Simulation summary

Formula & System & Method & Remark & Thermochemical threshold energy at 0 K [eV] \\
\hline
gas-phase dissociative ionization e⁻ + Rh(C5Me5)(cod) → Rh(cod)⁺ + C5Me5 + 2 e⁻ & cod: 1,5-cyclooctadiene & PBE0-D3(BJ)//ωB97X-D3(BJ) & not checked against measurements & 9.75 \\
dissociative electron attachment to gas-phase BHF$_{2}$ yielding BHF⁻ + F & - & r2SCAN-D4//ωB97X-D3(BJ) & not checked against measurements & 7.13 \\
dissociative electron attachment to gas-phase H$_{2}$NCH$_{2}$CH$_{2}$NH$_{2}$ forming NH$_{2}$⁻ and NH$_{2}$CH$_{2}$CH$_{2}$ & parent molecule: ethylenediamine & ωB97M-V//ωB97X-D3(BJ) & not checked against measurements & 3.00 \\
gas-phase dissociative ionization e⁻ + AlMe2(iPr) → AlMe2 + iPr⁺ + 2 e⁻ & - & CCSD(T)//ωB97X-D3(BJ) & not checked against measurements & 10.52 \\
gas-phase dissociative ionization e⁻ + RhCp(cod) → Rh(cod) + Cp⁺ + 2 e⁻ & cod: 1,5-cyclooctadiene & PBE0-D3(BJ)//ωB97X-D3(BJ) & not checked against measurements & 12.12 \\
gas-phase dissociative ionization e⁻ + BH(NEt2) → B(NEt2) + H⁺ + 2 e⁻ & - & r2SCAN-D4//ωB97X-D3(BJ) & not checked against measurements & 16.85 \\
dissociative electron ionisation of an isolated MnOF molecule giving neutral MnO, F⁺ and 2 outgoing electrons & - & CCSD(T)//ωB97X-D3(BJ) & not checked against measurements & 22.20 \\
the gas-phase dissociative ionization e⁻ + Rh(C5Me5)(cod) → Rh(C5Me5) + cod⁺ + 2 e⁻ & cod: 1,5-cyclooctadiene & ωB97M-V//ωB97X-D3(BJ) & not checked against measurements; the double hybrid and the other functionals disagree & 12.18 \\